DFT results

gas-phase reaction VEt4 + H2O → VEt3(OH) + C2H6 | r2SCAN-D4//PBE0-D3(BJ) (remark: not checked against measurements; the barrier from the reactants' complex may be much higher) | ΔH‡ (298 K), one step, relative to separated reactants 17.5 kJ mol⁻¹
gas-phase reaction NbHF4 → NbF3 + HF | PBE0-D3(BJ) (remark: not checked against measurements; the products need a change of spin) | one-step enthalpy of the transition state relative to the reactants at 298 K 225.8 kJ mol⁻¹ | entropy of activation at 298 K and 1 bar (one step) 11 J/(mol K)
gas-phase reaction CH3NCHC(CH2)OH → CH3NCHCCH + H2O | optB88-vdW//PBE0-D3(BJ) (remark: the same calculation in ωB97M-V missed its lab check on main-group barriers) | Eyring activation enthalpy at 298 K (single step) 328.0 kJ mol⁻¹
gas-phase reaction WF6 + Si(OH)2(OSiH3)2 → W(OSi(OH)(OSiH3)2)F5 + HF, second reactant: a molecular model of a geminal silanol; surface modeled: silica | r2SCAN-D4//ωB97X-D3(BJ) (remark: not checked against measurements) | 298 K activation enthalpy for the singlet channel measured from the separated-reactant asymptote 43.3 kJ mol⁻¹
the gas-phase ligand exchange MoO2Br2 + SiH2I2 → MoO2BrI + SiH2BrI | PBE0-D3(BJ)//ωB97X-D3(BJ) (remark: not checked against measurements) | 298 K activation enthalpy for the singlet channel measured from the separated-reactant asymptote 82.7 kJ mol⁻¹
gas-phase oxidative addition Ru(C2H5)Cp(CO) + NH3 → RuH(C2H5)(NH2)Cp(CO) | PBE0-D3(BJ)//ωB97X-D3(BJ) (remark: the same calculation in ωB97M-V missed its lab check on activation energies) | 298 K activation enthalpy for the singlet channel measured from the separated-reactant asymptote 96.3 kJ mol⁻¹
gas-phase reaction Ru(dmpd)2 + H2 → Ru(dmpd)H + Hdmpd, dmpd: 2,4-dimethylpentadienyl | CCSD(T)//PBE0-D3(BJ) (remark: not checked against measurements; the saddle lies below the separated products; oxidative addition wasn't searched) | ΔH‡ (298 K), one step, relative to separated reactants 108.7 kJ mol⁻¹
reaction of MoO2Br2 with HCl to form MoO2BrCl and HBr in the gas phase | ωB97M-V//ωB97X-D3(BJ) (remark: this method missed its lab check on activation energies) | 298 K activation enthalpy for the singlet channel measured from the separated-reactant asymptote 57.3 kJ mol⁻¹
gas-phase reaction Zr(CH3)2Cp2 → Zr(CH2)Cp2 + CH4 | r2SCAN-D4//PBE0-D3(BJ) (remark: the same calculation in ωB97M-V missed its lab check on main-group barriers) | Eyring activation enthalpy at 298 K (single step) 149.4 kJ mol⁻¹
gas-phase reaction BH2(iBu) → BH3 + Me2C=CH2 | CCSD(T)//ωB97M-V (remark: the same calculation in ωB97M-V missed its lab check; the saddle lies below the separated products) | one-step enthalpy of the transition state relative to the reactants at 298 K 66.1 kJ mol⁻¹
gas-phase oxidative addition CoCp(CO) + NH3 → CoH(NH2)Cp(CO) | CCSD(T)//ωB97X-D3(BJ) (remark: the same calculation in ωB97M-V missed its lab check on activation energies; its basis overbinds saddles with such heavy atoms, so the barrier is probably too low) | 298 K activation enthalpy for the singlet channel measured from the separated-reactant asymptote 37.5 kJ mol⁻¹
reaction MoOCl3(g) + SiH3N(CH3)2(g) → MoO(N(CH3)2)Cl2(g) + SiH3Cl(g) | PW6B95-D3(BJ)//ωB97X-D3(BJ) (remark: not checked against measurements) | activation enthalpy at 298 K relative to the separated reactants on the doublet surface -28.7 kJ mol⁻¹
gas-phase reaction Li(NMe2) → LiH + MeN=CH2 | ωB97M-V//PBE0-D3(BJ) (remark: not checked against measurements; the saddle lies below the separated products) | one-step enthalpy of the transition state relative to the reactants at 298 K 87.6 kJ mol⁻¹ | ΔG^‡ for one step at 298 K, 1 bar 85 kJ mol⁻¹ | ΔG^‡ for one step at 500 K, 1 bar 83 kJ mol⁻¹ | ΔG^‡ for one step at 700 K, 1 bar 80 kJ mol⁻¹
addition MoOCl4(g) + H2O(g) → Mo(OH)2Cl4(g) | PBE0-D3(BJ)//ωB97X-D3(BJ) (remark: not checked against measurements) | 298 K activation enthalpy for the singlet channel measured from the separated-reactant asymptote 108.9 kJ mol⁻¹
gas-phase ligand exchange WH2Cp2 + Al(CH3)2Cl → WHCp2Cl + AlH(CH3)2 | ωB97M-V//ωB97X-D3(BJ) (remark: not checked against measurements; the saddle lies below the separated products) | 298 K activation enthalpy for the singlet channel measured from the separated-reactant asymptote 100.8 kJ mol⁻¹
ligand redistribution HfCl4(g) + SiH2I2(g) → HfCl3I(g) + SiH2ClI(g) | r2SCAN-D4//ωB97X-D3(BJ) (remark: not checked against measurements) | 298 K activation enthalpy for the singlet channel measured from the separated-reactant asymptote 78.7 kJ mol⁻¹